Relaxed structures from a DFT study of interstitial H in amorphous In-Hf-Zn oxide (In:Hf:Zn = 3:1:2)

They can include metastable forms and reference structures, such as a clean host or a free molecule. Learned potentials proposed many of the starting structures, and made any amorphous part.

A periodic cell (HHf10In30O85Zn20, charge +1), relaxed in r2SCAN:
146
Lattice="12.2114 0 0 0 12.2114 0 0 0 12.2114" pbc="T T T"
O 6.402 8.663 0.004
O 1.379 8.752 0.001
O 3.803 10.588 0.221
O 0.534 11.745 0.274
O 3.932 1.448 0.397
O 8.838 5.149 0.357
Zn 7.531 10.177 0.643
Zn 5.038 12.055 0.56
O 7.376 2.664 0.813
In 9.29 7.726 0.799
O 9.405 9.864 0.927
Zn 7.997 0.766 0.955
In 1.793 1.362 0.98
In 6.105 6.695 1.017
O 4.174 7.571 1.017
Zn 10.752 1.911 1.064
In 0.223 7.383 1.157
Zn 4.955 9.354 1.166
O 11.476 5.075 1.273
O 1.824 6.13 1.259
In 1.88 10.378 1.264
Hf 5.368 2.679 1.354
O 2.395 3.4 1.419
O 6.187 4.736 1.732
O 5.992 0.788 1.992
Zn 0.833 4.443 2.029
O 0.121 1.88 2.193
In 8.364 4.229 2.227
O 7.786 7.304 2.186
O 10.906 8.08 2.297
O 6.352 9.859 2.467
O 8.515 11.877 2.539
O 2.215 12.022 2.529
O 9.711 2.644 2.66
In 3.087 6.976 2.721
O 1.858 8.804 2.76
Zn 9.751 10.239 2.845
O 4.855 2.806 3.314
O 3.719 5.181 3.408
O 9.764 5.401 3.64
O 5.337 7.267 3.554
In 6.714 11.633 3.587
In 0.456 0.478 3.811
Zn 9.576 0.869 3.788
In 2.826 3.381 3.78
Zn 5.6 5.004 3.758
Hf 7.02 8.348 3.833
O 10.918 11.435 3.836
In 11.08 3.643 3.981
O 0.79 4.498 4.007
O 7.312 3.999 4.156
In 10.579 7.366 4.18
O 9.062 8.871 4.257
Zn 3.312 12.094 4.406
O 2.143 1.568 4.573
O 5.218 0.164 4.845
In 6.218 2.154 4.757
Hf 1.857 9.155 4.808
O 3.635 10.08 4.84
O 7.897 0.867 4.891
O 11.143 1.688 4.926
O 2.377 7.066 4.867
Zn 4.295 6.82 5.238
O 11.99 8.619 5.169
O 1.151 11.077 5.167
O 6.913 9.879 5.264
In 8.523 5.254 5.367
O 7.417 7.176 5.559
Zn 11.317 10.621 5.575
O 3.11 3.846 5.891
O 5.454 5.391 5.91
O 10.236 4.036 6.025
In 1.543 5.311 6.026
O 9.908 6.968 6.187
In 5.144 10.333 6.293
O 4.974 8.014 6.645
Hf 8.703 8.656 6.571
In 2.137 2.13 6.744
O 0.572 3.487 6.679
O 9.402 10.689 6.661
In 8.148 0.12 6.834
O 3.208 0.328 6.842
O 5.948 2.536 6.75
Hf 11.095 2.366 6.925
O 1.944 8.803 6.912
Zn 4.542 4.056 7.19
In 12.092 8.21 7.304
O 0.391 0.891 7.383
O 8.121 5.114 7.435
O 0.081 6.073 7.416
Hf 6.359 6.453 7.405
In 1.832 11.056 7.437
O 9.126 1.823 7.538
O 12.035 10.409 7.455
O 6.33 11.649 7.61
In 10.358 5.236 7.837
O 2.76 6.172 7.786
In 4.891 1.034 7.873
O 3.859 10.15 7.974
O 7.536 8.047 8.126
Hf 3.544 8.053 8.098
O 10.12 8.692 8.118
In 7.43 3.202 8.237
H 0.03 0.718 8.318
O 3.532 2.633 8.499
O 5.813 4.708 8.591
In 10.455 10.853 8.745
O 11.106 3.208 8.794
O 5.257 7.19 9.049
O 6.517 1.593 9.287
In 1.316 5.974 9.317
O 0.369 7.847 9.406
O 8.69 11.883 9.358
O 11.371 0.471 9.551
O 1.78 11.012 9.649
O 10.267 5.823 9.78
O 6.003 9.972 9.908
Hf 6.756 11.878 9.86
O 4.57 0.195 9.983
In 10.459 7.918 10.049
O 3.118 8.524 10.043
O 8.497 3.361 10.061
Zn 4.828 5.374 10.149
In 9.743 1.668 10.167
Zn 0.235 2.946 10.196
Hf 6.744 8.129 10.225
In 3.82 10.487 10.156
Zn 0.875 9.425 10.425
In 3.811 2.13 10.548
Zn 0.74 0.102 10.619
O 11.107 9.961 10.571
O 3.045 5.761 10.754
O 0.576 4.791 10.855
O 8.595 8.118 10.94
O 1.675 1.881 10.984
O 6.404 6.141 11.194
O 5.101 3.561 11.515
In 7.233 4.167 11.451
O 10.926 2.921 11.586
Hf 10.707 4.946 11.642
Zn 2.954 7.531 11.704
O 10.979 7.094 11.923
O 6.864 11.779 11.9
Zn 2.244 4.663 12.107
Zn 10.619 11.092 12.082
O 9.722 0.617 12.153

A periodic cell (HHf10In30O85Zn20, charge +1), relaxed in HSE06:
146
Lattice="12.2114 0 0 0 12.2114 0 0 0 12.2114" pbc="T T T"
O 1.371 8.734 0.021
O 3.804 10.572 0.226
O 0.55 11.721 0.26
O 3.925 1.451 0.388
O 8.845 5.097 0.359
Zn 5.03 12.056 0.534
Zn 7.524 10.17 0.629
O 7.368 2.661 0.827
In 9.306 7.77 0.815
Zn 7.992 0.763 0.942
O 9.405 9.886 0.948
In 1.799 1.356 0.979
In 6.125 6.687 0.998
O 4.194 7.541 1.022
Zn 10.756 1.932 1.062
In 0.209 7.331 1.127
O 11.512 5.097 1.233
Zn 4.952 9.331 1.17
O 1.832 6.131 1.279
In 1.884 10.37 1.267
Hf 5.364 2.676 1.351
O 2.391 3.394 1.423
O 6.192 4.741 1.73
O 5.966 0.787 1.98
Zn 0.834 4.433 2.049
O 0.131 1.857 2.174
In 8.365 4.221 2.232
O 7.786 7.322 2.163
O 10.932 8.045 2.292
O 6.352 9.866 2.465
O 2.199 12.021 2.521
O 8.493 11.903 2.55
O 9.73 2.668 2.668
In 3.094 6.978 2.725
O 1.932 8.826 2.776
Zn 9.72 10.287 2.868
O 4.866 2.823 3.318
O 3.71 5.19 3.435
O 5.336 7.275 3.562
In 6.688 11.647 3.569
Zn 5.602 5.001 3.743
O 9.769 5.41 3.65
In 0.458 0.491 3.806
Zn 9.568 0.894 3.8
In 2.836 3.385 3.795
Hf 7.016 8.351 3.828
O 10.915 11.465 3.847
In 11.069 3.66 4.014
O 0.781 4.482 4.016
O 7.326 4.002 4.155
In 10.574 7.384 4.179
O 9.059 8.879 4.247
Zn 3.303 12.091 4.423
O 2.143 1.577 4.573
O 5.216 0.182 4.826
In 6.22 2.158 4.758
Hf 1.863 9.154 4.816
O 7.882 0.867 4.892
O 11.152 1.712 4.927
O 2.368 7.064 4.88
O 3.635 10.089 4.88
Zn 4.293 6.806 5.238
O 11.994 8.619 5.175
O 1.153 11.079 5.158
O 6.902 9.868 5.26
In 8.524 5.261 5.365
O 7.423 7.175 5.553
Zn 11.334 10.627 5.573
O 3.093 3.847 5.903
O 5.457 5.386 5.911
O 10.237 4.051 6.034
In 1.537 5.311 6.038
O 9.905 6.975 6.176
In 5.152 10.306 6.303
Hf 8.704 8.651 6.571
In 2.126 2.13 6.743
O 5.941 2.526 6.742
O 0.575 3.491 6.696
O 4.973 7.999 6.654
O 9.39 10.686 6.672
In 8.143 0.116 6.823
O 3.187 0.333 6.864
Hf 11.087 2.375 6.933
O 1.943 8.813 6.928
Zn 4.55 4.04 7.181
In 12.097 8.221 7.31
O 0.374 0.906 7.386
O 8.123 5.102 7.424
O 0.077 6.087 7.413
Hf 6.362 6.442 7.402
In 1.838 11.042 7.444
O 9.113 1.82 7.505
O 12.038 10.419 7.458
O 6.327 11.648 7.594
In 10.362 5.245 7.832
O 2.745 6.185 7.8
In 4.887 1.027 7.864
O 3.869 10.144 7.979
O 7.546 8.03 8.127
Hf 3.549 8.052 8.108
O 10.13 8.693 8.113
In 7.427 3.192 8.229
H 0.021 0.724 8.314
O 3.537 2.611 8.504
O 5.817 4.703 8.583
In 10.457 10.859 8.743
O 11.089 3.217 8.791
O 5.266 7.185 9.051
O 6.507 1.576 9.252
In 1.313 5.992 9.319
O 0.359 7.847 9.41
O 8.695 11.888 9.356
O 11.368 0.475 9.555
O 1.787 10.997 9.648
O 10.25 5.834 9.767
Hf 6.758 11.873 9.842
O 6.014 9.966 9.899
O 4.576 0.182 9.992
In 10.442 7.924 10.04
O 8.468 3.315 10.06
Zn 4.836 5.374 10.149
O 3.132 8.524 10.053
In 9.749 1.661 10.182
Zn 0.232 2.95 10.197
Hf 6.752 8.125 10.223
In 3.824 10.481 10.155
Zn 0.866 9.42 10.444
In 3.815 2.115 10.543
Zn 0.754 0.101 10.61
O 11.097 9.962 10.56
O 0.571 4.801 10.83
O 3.045 5.76 10.756
O 1.682 1.88 10.982
O 8.597 8.139 10.953
O 6.427 6.122 11.19
O 5.115 3.538 11.507
In 7.24 4.145 11.456
O 10.922 2.931 11.576
Hf 10.699 4.955 11.627
Zn 2.961 7.528 11.715
O 10.947 7.101 11.913
O 6.866 11.778 11.887
Zn 2.231 4.673 12.112
Zn 10.633 11.097 12.083
O 9.727 0.626 12.155
O 6.394 8.656 12.205

A periodic cell (HHf10In30O85Zn20, charge +1), relaxed in r2SCAN:
146
Lattice="12.2114 0 0 0 12.2114 0 0 0 12.2114" pbc="T T T"
O 3.874 10.608 0.188
O 8.832 5.197 0.346
O 0.77 11.882 0.258
O 3.944 1.482 0.393
Zn 5.069 12.094 0.539
Zn 7.486 10.155 0.679
O 7.384 2.687 0.769
In 9.271 7.621 0.783
Zn 8.007 0.787 0.94
O 9.352 9.775 0.898
In 1.815 1.433 0.998
Zn 10.781 1.927 1.017
In 6.081 6.685 1.009
O 4.14 7.564 1.001
Zn 4.955 9.335 1.143
In 0.277 7.708 1.19
Hf 5.379 2.704 1.34
O 1.69 6.215 1.269
In 1.993 10.479 1.254
O 2.373 3.465 1.424
O 11.345 4.668 1.364
O 6.174 4.734 1.726
O 6.03 0.818 1.983
Zn 0.844 4.595 2.072
O 0.105 1.842 2.208
In 8.369 4.216 2.204
O 7.762 7.283 2.186
O 10.851 8.095 2.311
O 6.335 9.84 2.448
O 8.515 11.816 2.483
O 9.657 2.574 2.619
O 2.29 12.059 2.58
In 3.06 6.982 2.709
O 1.785 8.832 2.712
Zn 9.764 10.174 2.815
O 4.841 2.81 3.301
O 3.7 5.183 3.372
O 5.311 7.267 3.534
O 9.75 5.381 3.616
In 6.727 11.61 3.562
Zn 9.585 0.825 3.728
In 0.461 0.46 3.809
In 2.809 3.387 3.781
Zn 5.585 4.992 3.751
Hf 7.007 8.325 3.832
O 10.909 11.399 3.811
In 11.076 3.605 3.868
O 0.774 4.511 4.035
O 7.309 3.986 4.133
In 10.568 7.331 4.184
O 9.048 8.841 4.265
Zn 3.337 12.125 4.384
O 2.129 1.584 4.577
In 6.23 2.141 4.716
O 5.24 0.154 4.824
O 7.914 0.848 4.846
O 2.367 7.08 4.838
Hf 1.85 9.166 4.804
O 3.625 10.074 4.798
O 11.143 1.676 4.875
Zn 4.28 6.809 5.22
O 11.979 8.594 5.157
O 6.888 9.877 5.226
O 1.12 11.068 5.166
In 8.545 5.205 5.362
O 7.41 7.147 5.549
Zn 11.293 10.585 5.548
O 3.097 3.85 5.884
O 5.44 5.374 5.881
O 10.248 3.998 6.006
In 1.527 5.31 6.033
O 9.907 6.932 6.178
In 5.129 10.349 6.26
O 4.972 8.001 6.618
Hf 8.705 8.601 6.565
In 2.131 2.113 6.745
O 5.975 2.515 6.718
O 0.584 3.509 6.725
O 9.373 10.641 6.666
In 8.154 0.109 6.781
O 3.246 0.316 6.793
Hf 11.179 2.3 6.873
O 1.932 8.822 6.892
Zn 4.543 4.03 7.162
In 12.093 8.192 7.297
O 0.419 0.893 7.38
O 8.117 5.092 7.422
O 0.07 6.068 7.441
Hf 6.343 6.435 7.383
O 11.999 10.38 7.439
In 1.756 11.153 7.408
O 9.187 1.74 7.569
O 6.361 11.633 7.599
In 10.371 5.15 7.848
O 2.743 6.19 7.778
In 4.914 1.016 7.852
O 3.869 10.158 7.942
O 7.532 8.012 8.116
Hf 3.54 8.075 8.062
O 10.115 8.625 8.134
In 7.425 3.193 8.206
O 3.567 2.615 8.466
H 11.955 0.653 8.647
O 5.797 4.699 8.569
In 10.405 10.756 8.71
O 11.094 3.14 8.778
O 5.25 7.189 9.033
O 6.562 1.569 9.258
In 1.314 5.986 9.324
O 0.38 7.864 9.421
O 8.742 11.845 9.437
O 11.435 0.402 9.518
O 1.799 11.038 9.601
O 10.321 5.761 9.795
O 6.033 9.96 9.892
Hf 6.784 11.862 9.853
O 4.598 0.204 9.977
O 8.488 3.385 10.017
O 3.127 8.546 10.008
In 9.74 1.688 10.063
Zn 0.26 2.981 10.142
Zn 4.813 5.379 10.128
In 10.499 7.837 10.078
In 3.844 10.499 10.109
Hf 6.755 8.103 10.205
Zn 0.874 9.485 10.375
In 3.833 2.15 10.525
Zn 0.861 0.155 10.624
O 11.081 9.934 10.571
O 3.036 5.785 10.763
O 1.712 1.964 10.93
O 0.577 4.801 10.877
O 8.616 8.037 10.925
O 6.388 6.137 11.18
In 7.242 4.185 11.413
O 10.923 2.866 11.494
O 5.111 3.578 11.488
Hf 10.746 4.892 11.705
Zn 2.968 7.573 11.659
Zn 10.306 11.03 11.935
O 6.881 11.769 11.895
O 11.064 7.025 12.009
O 9.716 0.619 12.092
Zn 2.214 4.699 12.115
O 6.396 8.63 12.194
O 1.447 8.886 12.16

A periodic cell (HHf10In30O85Zn20, charge +1), relaxed in HSE06:
146
Lattice="12.2114 0 0 0 12.2114 0 0 0 12.2114" pbc="T T T"
O 3.88 10.59 0.195
O 0.843 11.878 0.234
O 3.945 1.488 0.386
O 8.833 5.171 0.352
Zn 5.063 12.094 0.513
Zn 7.468 10.141 0.669
O 7.387 2.691 0.787
In 9.28 7.648 0.792
Zn 8.001 0.783 0.928
O 9.343 9.79 0.913
In 1.832 1.423 0.999
Zn 10.79 1.955 1.019
In 6.093 6.675 0.994
O 4.149 7.534 1.011
Zn 4.95 9.31 1.149
In 0.274 7.685 1.18
Hf 5.383 2.703 1.339
O 11.363 4.691 1.338
O 1.681 6.208 1.295
In 2.006 10.472 1.256
O 2.366 3.459 1.429
O 6.178 4.737 1.724
O 6.013 0.816 1.97
Zn 0.837 4.571 2.093
O 0.121 1.807 2.185
In 8.379 4.214 2.21
O 7.758 7.297 2.165
O 10.866 8.069 2.308
O 6.336 9.846 2.443
O 8.501 11.842 2.494
O 9.686 2.604 2.636
O 2.284 12.046 2.584
In 3.057 6.975 2.713
O 1.815 8.833 2.716
Zn 9.738 10.214 2.829
O 4.854 2.822 3.307
O 3.692 5.187 3.395
O 5.311 7.27 3.537
In 6.709 11.621 3.546
O 9.754 5.391 3.633
Zn 9.581 0.849 3.737
Zn 5.59 4.989 3.739
In 0.466 0.472 3.807
In 2.819 3.39 3.796
Hf 7.002 8.327 3.828
O 10.907 11.423 3.817
In 11.063 3.626 3.925
O 7.326 3.986 4.13
O 0.766 4.496 4.052
In 10.556 7.349 4.184
O 9.042 8.851 4.259
Zn 3.332 12.118 4.381
O 2.133 1.591 4.577
In 6.234 2.145 4.717
O 5.24 0.162 4.807
O 7.901 0.849 4.847
O 2.361 7.079 4.846
Hf 1.85 9.162 4.807
O 3.621 10.074 4.817
O 11.157 1.693 4.882
Zn 4.279 6.794 5.216
O 11.978 8.592 5.163
O 6.869 9.873 5.213
O 1.12 11.069 5.161
In 8.544 5.21 5.366
O 7.413 7.147 5.546
Zn 11.303 10.586 5.541
O 3.082 3.851 5.895
O 5.446 5.365 5.878
O 10.25 4.005 6.018
In 1.52 5.305 6.048
O 9.901 6.937 6.167
In 5.129 10.339 6.256
O 4.969 7.981 6.623
Hf 8.704 8.593 6.567
In 2.126 2.11 6.744
O 5.976 2.504 6.711
O 0.587 3.51 6.75
O 9.353 10.636 6.679
In 8.149 0.108 6.77
O 3.233 0.317 6.812
Hf 11.179 2.298 6.887
O 1.927 8.838 6.902
Zn 4.553 4.013 7.152
In 12.097 8.202 7.302
O 0.419 0.9 7.383
O 8.118 5.076 7.413
O 0.065 6.081 7.438
Hf 6.341 6.427 7.379
O 11.99 10.389 7.437
In 1.746 11.153 7.404
O 9.184 1.727 7.548
O 6.361 11.634 7.585
In 4.913 1.009 7.844
In 10.376 5.152 7.848
O 2.726 6.205 7.789
O 3.889 10.15 7.939
O 7.54 7.992 8.119
Hf 3.544 8.08 8.064
O 10.121 8.626 8.129
In 7.419 3.186 8.204
O 3.58 2.595 8.466
O 5.797 4.697 8.56
H 11.945 0.654 8.662
In 10.399 10.757 8.702
O 11.076 3.144 8.778
O 5.255 7.186 9.034
O 6.554 1.553 9.228
In 1.313 6.009 9.327
O 0.369 7.87 9.422
O 8.751 11.847 9.447
O 11.437 0.408 9.524
O 1.806 11.024 9.587
O 10.304 5.773 9.783
Hf 6.786 11.857 9.838
O 6.047 9.954 9.885
O 4.604 0.193 9.987
O 8.458 3.346 10.019
O 3.14 8.55 10.012
In 9.747 1.691 10.076
Zn 0.257 2.993 10.145
Zn 4.819 5.381 10.128
In 10.485 7.84 10.069
In 3.848 10.495 10.098
Hf 6.761 8.097 10.202
Zn 0.864 9.488 10.388
In 3.843 2.142 10.519
Zn 0.895 0.167 10.605
O 11.065 9.938 10.558
O 3.034 5.785 10.767
O 1.727 1.978 10.913
O 0.57 4.819 10.855
O 8.618 8.048 10.939
O 6.403 6.12 11.178
In 7.251 4.172 11.423
O 10.918 2.881 11.487
O 5.13 3.555 11.481
Hf 10.743 4.908 11.701
Zn 2.979 7.575 11.662
Zn 10.268 11.029 11.915
O 6.885 11.764 11.883
O 11.047 7.04 12.003
O 9.719 0.632 12.09
Zn 2.193 4.71 12.121
O 6.383 8.617 12.184
O 1.441 8.876 12.174

A periodic cell (HHf10In30O85Zn20, charge +1), relaxed in r2SCAN:
146
Lattice="12.2114 0 0 0 12.2114 0 0 0 12.2114" pbc="T T T"
O 3.796 10.589 0.211
O 0.507 11.723 0.286
O 3.931 1.446 0.396
O 8.834 5.151 0.354
Zn 7.523 10.175 0.64
Zn 5.035 12.052 0.557
O 7.378 2.661 0.808
In 9.28 7.716 0.788
Zn 8.009 0.768 0.928
O 9.397 9.855 0.916
In 1.806 1.366 1.001
In 6.095 6.695 1.014
O 4.165 7.573 1.014
Zn 10.754 1.904 1.051
In 0.216 7.377 1.153
Zn 4.949 9.354 1.155
O 11.475 5.065 1.267
O 1.817 6.126 1.274
In 1.876 10.37 1.268
Hf 5.369 2.676 1.353
O 2.399 3.405 1.429
O 6.183 4.734 1.728
O 5.984 0.788 1.99
Zn 0.825 4.438 2.041
O 0.12 1.87 2.183
In 8.367 4.226 2.225
O 7.777 7.302 2.179
O 10.895 8.075 2.286
O 6.348 9.861 2.454
O 8.514 11.88 2.515
O 2.213 12.018 2.525
O 9.717 2.642 2.65
In 3.081 6.984 2.725
O 1.85 8.806 2.764
Zn 9.744 10.233 2.834
O 4.854 2.815 3.315
O 3.711 5.191 3.434
O 5.323 7.271 3.544
O 9.76 5.394 3.635
In 6.714 11.634 3.572
In 0.453 0.472 3.808
Zn 9.579 0.869 3.766
In 2.824 3.384 3.79
Zn 5.598 4.997 3.752
Hf 7.007 8.347 3.825
O 10.907 11.428 3.828
In 11.068 3.641 4.004
O 0.783 4.491 4.015
O 7.313 3.997 4.151
In 10.571 7.364 4.17
O 9.05 8.87 4.247
Zn 3.315 12.107 4.43
O 2.139 1.568 4.564
O 5.231 0.168 4.842
In 6.22 2.155 4.751
Hf 1.854 9.165 4.818
O 3.631 10.091 4.83
O 7.905 0.871 4.874
O 11.143 1.678 4.914
O 2.365 7.074 4.874
Zn 4.285 6.804 5.231
O 11.979 8.62 5.161
O 1.133 11.082 5.171
O 6.897 9.875 5.253
In 8.527 5.244 5.371
O 7.403 7.168 5.548
Zn 11.301 10.61 5.563
O 3.094 3.832 5.904
O 5.446 5.379 5.904
O 10.222 4.003 6.035
In 1.541 5.317 6.028
O 9.897 6.956 6.166
In 5.134 10.34 6.29
O 4.961 8.008 6.634
Hf 8.686 8.634 6.556
O 5.959 2.528 6.748
O 0.559 3.513 6.696
O 9.369 10.67 6.668
In 8.147 0.13 6.812
O 3.225 0.322 6.815
In 2.111 2.114 6.752
Hf 11.168 2.298 6.929
O 1.927 8.828 6.915
Zn 4.534 4.043 7.188
In 12.088 8.204 7.295
O 0.412 0.905 7.42
O 8.112 5.113 7.435
O 0.071 6.073 7.417
Hf 6.342 6.448 7.398
O 11.994 10.401 7.45
In 1.759 11.139 7.441
O 9.164 1.783 7.573
O 6.344 11.65 7.613
In 10.369 5.184 7.829
O 2.75 6.181 7.783
In 4.893 1.029 7.87
O 3.856 10.159 7.968
O 7.523 8.04 8.117
Hf 3.529 8.072 8.083
O 10.105 8.655 8.109
In 7.428 3.206 8.23
O 3.533 2.62 8.502
O 5.799 4.705 8.586
H 11.957 0.674 8.682
In 10.398 10.783 8.729
O 11.103 3.142 8.822
O 5.246 7.194 9.043
O 6.531 1.592 9.285
In 1.315 5.976 9.317
O 0.363 7.844 9.402
O 8.718 11.889 9.401
O 11.421 0.424 9.546
O 1.782 11.001 9.646
O 10.288 5.794 9.766
O 6.013 9.974 9.902
Hf 6.767 11.879 9.857
O 4.578 0.194 9.982
In 10.458 7.888 10.04
O 3.112 8.524 10.037
In 9.734 1.692 10.126
O 8.489 3.386 10.053
Zn 4.818 5.385 10.137
In 3.828 10.484 10.139
Zn 0.256 2.954 10.209
Hf 6.737 8.123 10.216
Zn 0.868 9.418 10.42
In 3.818 2.129 10.548
O 11.093 9.95 10.557
Zn 0.815 0.082 10.666
O 3.042 5.763 10.758
O 0.581 4.792 10.86
O 8.592 8.098 10.925
O 1.678 1.871 10.998
O 6.393 6.141 11.191
O 5.099 3.558 11.519
In 7.223 4.171 11.451
O 10.924 2.911 11.575
Hf 10.703 4.935 11.642
Zn 2.953 7.538 11.697
O 10.974 7.083 11.918
O 6.861 11.781 11.898
O 9.736 0.616 12.109
Zn 2.248 4.672 12.12
Zn 10.616 11.076 12.081
O 1.372 8.748 12.209
O 6.397 8.66 12.206

A periodic cell (HHf10In30O85Zn20, charge +1), relaxed in HSE06:
146
Lattice="12.2114 0 0 0 12.2114 0 0 0 12.2114" pbc="T T T"
O 1.364 8.727 0.017
O 3.796 10.573 0.215
O 0.519 11.692 0.268
O 3.925 1.451 0.387
O 8.841 5.099 0.357
Zn 5.027 12.053 0.528
Zn 7.517 10.169 0.626
O 7.371 2.659 0.823
In 9.295 7.76 0.801
Zn 8.007 0.766 0.913
O 9.399 9.878 0.935
In 1.815 1.364 1.002
Zn 10.758 1.922 1.048
In 6.114 6.687 0.995
O 4.185 7.543 1.018
In 0.202 7.323 1.12
O 11.513 5.087 1.226
Zn 4.947 9.333 1.159
O 1.825 6.126 1.295
In 1.879 10.362 1.269
Hf 5.365 2.674 1.353
O 2.397 3.402 1.435
O 6.189 4.739 1.727
O 5.955 0.788 1.978
Zn 0.827 4.429 2.061
O 0.13 1.848 2.163
In 8.369 4.217 2.23
O 7.777 7.32 2.155
O 10.921 8.037 2.28
O 6.348 9.868 2.455
O 8.491 11.906 2.524
O 2.193 12.018 2.513
O 9.736 2.663 2.659
In 3.088 6.987 2.728
O 1.924 8.829 2.781
Zn 9.712 10.281 2.854
O 4.865 2.832 3.321
O 3.702 5.202 3.461
O 9.767 5.4 3.646
O 5.323 7.279 3.551
In 6.687 11.652 3.551
Zn 5.601 4.995 3.74
In 0.457 0.486 3.802
Zn 9.571 0.893 3.778
In 2.835 3.39 3.807
Hf 7.003 8.349 3.82
O 10.905 11.457 3.837
In 11.058 3.656 4.036
O 0.775 4.475 4.025
O 7.327 3.999 4.15
In 10.566 7.381 4.168
O 9.048 8.878 4.235
Zn 3.307 12.106 4.46
O 2.141 1.577 4.565
O 5.232 0.184 4.827
In 6.224 2.161 4.753
Hf 1.862 9.165 4.828
O 7.891 0.871 4.874
O 11.155 1.7 4.916
O 2.355 7.074 4.889
O 3.632 10.1 4.87
Zn 4.281 6.788 5.23
O 11.983 8.62 5.167
O 1.137 11.085 5.162
O 6.891 9.858 5.257
In 8.53 5.25 5.37
O 7.407 7.164 5.542
Zn 11.317 10.614 5.556
O 3.076 3.833 5.917
O 5.449 5.37 5.904
O 10.225 4.015 6.046
In 1.533 5.317 6.043
O 9.892 6.963 6.152
In 5.145 10.314 6.301
O 4.957 7.989 6.641
Hf 8.682 8.63 6.553
O 5.953 2.519 6.742
O 0.559 3.52 6.72
O 9.352 10.667 6.68
In 8.142 0.127 6.801
O 3.207 0.325 6.833
In 2.099 2.114 6.755
Hf 11.163 2.303 6.938
O 1.924 8.844 6.933
Zn 4.541 4.027 7.179
In 12.092 8.216 7.3
O 0.406 0.916 7.424
O 8.113 5.098 7.424
O 0.065 6.088 7.413
Hf 6.343 6.438 7.394
O 11.989 10.412 7.449
In 1.754 11.136 7.446
O 9.152 1.779 7.542
O 6.343 11.651 7.598
In 10.373 5.192 7.823
O 2.733 6.194 7.795
In 4.889 1.021 7.86
O 3.873 10.151 7.972
O 7.53 8.023 8.117
Hf 3.532 8.074 8.091
O 10.111 8.655 8.102
In 7.423 3.197 8.223
O 3.538 2.596 8.508
O 5.8 4.701 8.577
H 11.947 0.675 8.693
In 10.393 10.783 8.723
O 11.085 3.137 8.825
O 5.253 7.191 9.045
O 6.518 1.578 9.255
In 1.313 5.995 9.32
O 0.351 7.844 9.405
O 8.724 11.899 9.397
O 11.422 0.426 9.549
O 1.788 10.987 9.641
O 10.271 5.8 9.752
Hf 6.769 11.876 9.84
O 6.027 9.97 9.894
O 4.584 0.181 9.99
In 10.44 7.891 10.029
O 3.125 8.526 10.045
In 9.741 1.692 10.135
O 8.459 3.345 10.052
Zn 4.826 5.389 10.137
In 3.833 10.478 10.133
Zn 0.256 2.957 10.213
Hf 6.744 8.12 10.213
Zn 0.857 9.414 10.437
In 3.827 2.115 10.543
O 11.079 9.949 10.543
Zn 0.833 0.081 10.658
O 0.577 4.801 10.834
O 3.041 5.763 10.761
O 8.593 8.116 10.937
O 1.687 1.869 11
O 6.414 6.122 11.187
O 5.114 3.535 11.513
In 7.229 4.151 11.458
O 10.922 2.922 11.566
Hf 10.696 4.943 11.627
Zn 2.961 7.537 11.706
O 10.941 7.089 11.906
O 6.864 11.781 11.886
O 9.742 0.626 12.106
Zn 2.237 4.683 12.126
Zn 10.632 11.082 12.08
O 6.391 8.655 12.197
